Crystal, Symmetry, Case, Theory, Remark, Substitution energy [eV]
cubic LiMgPdHg, F-43m, "Hg-site Zn (Zn_Hg), 1 in 8", PBE, -, -0.15
cuprite (Cu₂O), -, "Cu-site Pd (Pd_Cu), 1 in 16", PBE, doubtful: it includes the strain energy of another functional's geometry, 0.40
211 MAX phase V₂AlC, -, "Al-site Hg (Hg_Al), 1 in 8", r²SCAN, doubtful, 1.38
trigonal ScInAl₂O₆, P-3m1, "Al-site Ge (Ge_Al), 1 in 6", PBEsol, doubtful, 5.16
tetragonal Cu₂ZnGeSe₄, I-4, "Cu-site Ag (Ag_Cu) (site 1 of 2), 1 in 8", PET-OMAD-S (machine-learned potential), -, 0.29
orthorhombic CdZnSnO₄, Pmma, "Sn-site Ga (Ga_Sn), 1 in 4", PBE, -, 1.39
Ta2V3Mn, R-3m, "Fe substituting for V, 1 in 12", r²SCAN, doubtful: it includes the strain energy of another functional's geometry, 0.63
monoclinic ZrGe₂SiO₈, C2/m, "Zr-site Bi (Bi_Zr), 1 in 4", r²SCAN, -, 8.96
tetragonal K₂SbNbO₆, P4/mmm, "Nb-site Hf (Hf_Nb), 1 in 4", PET-MAD-S 1.6 (machine-learned potential), -, -0.52
PbAl2O4, Ama2, "Si substituting for Al, 1 in 12", PBEsol, -, 1.63
Ga4AlP2As3, Cm, "Se substituting for As (site 2 of 3), 1 in 9", LDA, -, 0.45
hexagonal TaWS₂Se₂, P-6m2, "Se-site Bi (Bi_Se), 1 in 8", LDA, doubtful: it includes the strain energy of another functional's geometry, 2.19